Calculated properties

At the LDA level, single-layer CuSbP2S6 with the CuInP2S6 structure (in a form with the mobile ion in the middle plane, moved towards the other metal, on the polar form's lattice) (remark: not checked against measurements) shows an E − E_polar of 121.55 meV per 10-atom cell.